Computed values

a single Rh adatom at an A step (with a square microfacet), with Si in every second site of its edge, of Rh(111); transition-state theory on PBEsol (remark: the same calculation in r2SCAN+rVV10 missed its lab check on barriers; the adatom is metastable, as it's lower once it enters or rearranges the surface; the added element's arrangement is assumed); rate per path of hopping along the step's foot (25 °C): 0.0041 s⁻¹; rate per path of hopping along the step's foot (100 °C): 4.2 s⁻¹; rate per path of hopping along the step's foot (250 °C): 11000 s⁻¹; rate per path of hopping along the step's foot (400 °C): 920000 s⁻¹
single Cu adatom at a B-type step on Cu(111) with Ge in every other edge site; transition-state theory on RPBE with r²SCAN+rVV10's prefactor (remark: the same calculation in r2SCAN+rVV10 missed its lab check on barriers; the added element's arrangement is assumed); rate per path of hopping along the step's foot (25 °C): 4e+06 s⁻¹; rate per path of hopping along the step's foot (100 °C): 5.8e+07 s⁻¹; rate per path of hopping along the step's foot (250 °C): 1.2e+09 s⁻¹; rate per path of hopping along the step's foot (400 °C): 6.8e+09 s⁻¹